Computed values

formula & case & theory & remark & initial-state contribution to the O 1s binding energy shift from the average over O atoms in the defect-free film [eV] & initial-state O 1s core-level binding energy shift relative to the same atom in the defect-free structure [eV] \\
\hline
amorphous oxide of Ga and Zn in the atomic ratio 1:1 & O atom (bonded to 1 Ga and 3 Zn; 3.48 Å from the defect) at interstitial H (charge +1; as a hydroxyl; nearest metals Zn at 2.3 Å, Zn at 2.3 Å, Ga at 2.4 Å, Zn at 2.5 Å and Ga at 3.0 Å) & DFT-r2SCAN & not checked against measurements; a learned potential made the glass; without the cell's charged background, about 0.2 eV higher per unit of positive charge; with the core hole its sign may differ & 0.11 & 0.19 \\
amorphous multicomponent oxide with In, Ga and Zn cations in a mole ratio of 1:4:1 & O atom (bonded to 2 Ga and 1 Zn; 2.67 Å from the defect) at interstitial H (charge -1; as H on metal; nearest metals Ga at 1.6 Å, Zn at 1.8 Å, Ga at 2.8 Å, Ga at 2.9 Å and In at 3.1 Å) & DFT-r2SCAN & not checked against measurements; a learned potential made the glass; usually not the lowest form at this charge; includes a lasting rearrangement of the glass; without the cell's charged background, about 0.2 eV higher per unit of positive charge; with the core hole its sign may differ & 0.03 & -0.05 \\